First-principles data

Ni2Al4Se (R-3m) was studied in DFT (r2SCAN) (remark: the magnetic order is undecided), where its net spin moment equals 0.00 Bohr magnetons per atom. Within DFT (r2SCAN), Co₂Ni₆Be₃ZnSi₄ (F-43m, No. 216) is found to have a net spin moment of 0.00 Bohr magnetons per atom. Li₃ZnGa₂AlS₇ (P1, No. 1) was studied in r2SCAN+rVV10, where its net spin moment equals 0.00 Bohr magnetons per atom. Within DFT (r2SCAN), PbY₆Ge₂S₁₄ (P3, No. 143) is found to have a net spin moment of 0.00 Bohr magnetons per atom. Al₂Si₂O₇ (P-1, No. 2) was studied in DFT (r2SCAN), where its net spin moment equals 0.00 Bohr magnetons per atom. Within DFT (r2SCAN), Sc₄ZrTi₂N₈ (Immm, No. 71) is found to have a net spin moment of 0.00 Bohr magnetons per atom. Within DFT (r2SCAN), Ti₂AlGeSi₂ (Amm2, No. 38) is found to have a net spin moment of 0.00 Bohr magnetons per atom. NaAlSi (P4/nmm, No. 129) was studied in r2SCAN+rVV10, where its net spin moment equals 0.00 Bohr magnetons per atom. Within DFT (r2SCAN), Sc₂OsGa (Fm-3m, No. 225) is found to have a net spin moment of 0.00 Bohr magnetons per atom. Within r2SCAN+rVV10, Ti₃Hg₂B₄ (P-3m1, No. 164) is found to have a net spin moment of 0.00 Bohr magnetons per atom. TlInS₂ (P2₁2₁2₁, No. 19) was studied in r2SCAN+rVV10, where its net spin moment equals 0.00 Bohr magnetons per atom. Mn6Fe2NbN9 (C2/m) was studied in DFT (r2SCAN), where its net spin moment equals 0.00 Bohr magnetons per atom. Within DFT (r2SCAN), BaCa₃(O₂)₄ (P2/c, No. 13) is found to have a net spin moment of 0.00 Bohr magnetons per atom. MgRhIr2AlGe (Pnma) was studied in DFT (r2SCAN), where its net spin moment equals 0.00 Bohr magnetons per atom. Within DFT (r2SCAN), ZnBe2N2 (P-3m1) is found to have a net spin moment of 0.00 Bohr magnetons per atom. Within hybrid DFT (HSE06), Ho2Ac(OH)9 (P63/m) (remark: 4f moments left out) is found to have a net spin moment of 0.00 Bohr magnetons per atom.